Simulation summary

1. Mo1 Se2 Te2 W1 (P6̄m2): rev-vdW-DF2 (remark: doubtful) effective mass of electrons 0.48 m_e
2. LiBS2 (P3m1), +1% uniaxial strain along [0001]: GGA-PBEsol effective mass of electrons 0.39 m_e